Zr2CoNi3Si4 (P-4m2, #115), neutral antisite Ni on the Co sublattice (Ni_Co), 40-atom cell by PBEsol -> average outward relaxation of the first-neighbor shell around the defect 0.011 Å, maximum displacement of a host atom from its unrelaxed position 0.012 Å
Sc4SnN2S (P-6m2, #187), neutral antisite N on the S sublattice (N_S), 32-atom cell by r2SCAN -> average outward relaxation of the first-neighbor shell around the defect -0.190 Å, maximum displacement of a host atom from its unrelaxed position 0.190 Å
In2Ga2AsSb3 (Amm2, #38), neutral As monovacancy (V_As), 32-atom cell by r2SCAN -> average outward relaxation of the first-neighbor shell around the defect -0.012 Å, maximum displacement of a host atom from its unrelaxed position 0.609 Å
Cd7Se5Te2 (R3m, #160), neutral antisite Cd on the Te sublattice (Cd_Te) (site 2 of 2), 42-atom cell by r2SCAN -> average outward relaxation of the first-neighbor shell around the defect -0.201 Å, maximum displacement of a host atom from its unrelaxed position 1.007 Å
Zn3GaO4 (I-42m, #121), neutral Ga monovacancy (V_Ga), 32-atom cell by r2SCAN -> average outward relaxation of the first-neighbor shell around the defect 0.248 Å, maximum displacement of a host atom from its unrelaxed position 0.249 Å
In2BNP2 (P3m1, #156), neutral antisite In on the P sublattice (In_P) (4-fold site), 24-atom cell by PBEsol -> average outward relaxation of the first-neighbor shell around the defect 0.168 Å, maximum displacement of a host atom from its unrelaxed position 1.300 Å
V2MoCr (Fm-3m, #225), neutral antisite vanadium on the Cr sublattice, 32-atom cell by r2SCAN -> average outward relaxation of the first-neighbor shell around the defect 0.028 Å, maximum displacement of a host atom from its unrelaxed position 0.028 Å
CdZn3SnO6 (R3m), neutral Sn-on-Zn antisite (site 2 of 3), 33-atom cell by r2SCAN -> average outward relaxation of the first-neighbor shell around the defect -0.078 Å, maximum displacement of a host atom from its unrelaxed position 0.747 Å
SnSi2Ge3 (Pmm2, #25), neutral Si monovacancy (V_Si) (next to 2 Si and 2 Sn), 24-atom cell by r2SCAN -> average outward relaxation of the first-neighbor shell around the defect -0.231 Å, maximum displacement of a host atom from its unrelaxed position 0.412 Å
W3VS4Se4 (P3m1), neutral Se-on-S antisite (site 3 of 4), 36-atom cell by r2SCAN+D3(BJ) -> average outward relaxation of the first-neighbor shell around the defect 0.046 Å, maximum displacement of a host atom from its unrelaxed position 0.054 Å
Ga4Al4NP7 (Cm), neutral Ga-on-P antisite (site 3 of 7), 32-atom cell by r2SCAN -> average outward relaxation of the first-neighbor shell around the defect 0.093 Å, maximum displacement of a host atom from its unrelaxed position 0.172 Å
Ti2Co2Cu2GaAl (P-4m2, #115), neutral Ti monovacancy (V_Ti) (site 1 of 2), 32-atom cell by r2SCAN -> average outward relaxation of the first-neighbor shell around the defect -0.417 Å, maximum displacement of a host atom from its unrelaxed position 0.922 Å
LuWO4Cl (P-1, #2), neutral Cl monovacancy (V_Cl), 42-atom cell by PBEsol -> average outward relaxation of the first-neighbor shell around the defect 0.134 Å, maximum displacement of a host atom from its unrelaxed position 0.431 Å
B4N3P (Amm2, #38), neutral antisite P on the B sublattice (P_B) (next to 2 N), 64-atom cell by r2SCAN (remark: doubtful: the result may have an error that comes from the set-up or the analysis) -> average outward relaxation of the first-neighbor shell around the defect 0.298 Å
SnGeTe2 (Cm, #8), neutral antisite Sn on the Ge sublattice (Sn_Ge) (site 3 of 4), 48-atom cell by HSE06 -> average outward relaxation of the first-neighbor shell around the defect 0.089 Å, maximum displacement of a host atom from its unrelaxed position 0.119 Å
NbMo2ReS8 (Imm2, #44), neutral S monovacancy (V_S) (site 4 of 4), 24-atom cell by r2SCAN+D3(BJ) -> average outward relaxation of the first-neighbor shell around the defect -0.024 Å, maximum displacement of a host atom from its unrelaxed position 0.050 Å
Ba2ZrTiO6 (Fm-3m, #225), neutral antisite Zr on the Ti sublattice (Zr_Ti), 40-atom cell by r2SCAN -> average outward relaxation of the first-neighbor shell around the defect 0.070 Å, maximum displacement of a host atom from its unrelaxed position 0.070 Å
Cd5Hg3Se6Te2 (P1, #1), neutral Hg monovacancy (V_Hg) (next to 4 Se), 32-atom cell by r2SCAN -> average outward relaxation of the first-neighbor shell around the defect -0.209 Å, maximum displacement of a host atom from its unrelaxed position 0.413 Å
NaIn2BiI6 (R3, #146), neutral I monovacancy (V_I) (site 1 of 2), 30-atom cell by HSE06 -> average outward relaxation of the first-neighbor shell around the defect 0.063 Å, maximum displacement of a host atom from its unrelaxed position 0.357 Å
In5AlP6 (Pmm2), neutral Al-on-In antisite (site 3 of 3), 24-atom cell by r2SCAN -> average outward relaxation of the first-neighbor shell around the defect -0.140 Å, maximum displacement of a host atom from its unrelaxed position 0.146 Å
AgInGa2 (P4/mmm), neutral In-on-Ag antisite, 32-atom cell by r2SCAN -> average outward relaxation of the first-neighbor shell around the defect 0.096 Å, maximum displacement of a host atom from its unrelaxed position 0.207 Å
TiVAl2 (P4/mmm, #123), neutral vanadium monovacancy (v_V), 36-atom cell by r2SCAN -> average outward relaxation of the first-neighbor shell around the defect 0.015 Å, maximum displacement of a host atom from its unrelaxed position 0.085 Å
CsK2ScP2O8 (P-3m1, #164), neutral K monovacancy (V_K), 28-atom cell by r2SCAN -> average outward relaxation of the first-neighbor shell around the defect 0.031 Å, maximum displacement of a host atom from its unrelaxed position 0.156 Å
Sn2Se3 (tin sesquiselenide) (Cc, #9), neutral Se monovacancy (V_Se) (site 2 of 3), 30-atom cell by r2SCAN -> average outward relaxation of the first-neighbor shell around the defect -0.359 Å, maximum displacement of a host atom from its unrelaxed position 0.508 Å